DFT results

V3AuC (#63) | r²SCAN | magnetic moment: 0.00 Bohr magnetons per atom
Ra2BaTeO6 (#148) | HSE | calculated energy band gap: 4.98 eV